Simulation summary

compound, space group, case, method, E_vac − EF [eV]
Pd3Te, -, "(110) film, about 14 Å thick", DFT-PBEsol, 4.61
TaNbCrRu, "P4mm, no. 99", "(110) surface, 4.4 Å thick film", DFT-r2SCAN, 4.46
Nb2RhCo, "P4/mmm, no. 123", "(110) surface, 7.9 Å thick film", r2SCAN+rVV10, 4.26
Sr2SnSb2, "P4/mbm, no. 127", "(100) surface, 4.1 Å thick film", DFT-r2SCAN, 3.75
Hf4RuZn3, "P4/mmm, no. 123", "(110) surface, 11.5 Å thick film", HSEsol, 4.49
WCr, -, "(001)-cut slab, ~12 Å thick", HISS, 4.31
Pd4Cu3Ga2, -, "(10-10)-cut slab, thickness ≈ 7 Å, indices referred to the ordered cell, Mn substituted for the outermost Cu", DFT-r2SCAN, 4.37
Pd4Cu, I4/mmm, "(110) surface, 5.8 Å film", r2SCAN+D3(BJ), 5.04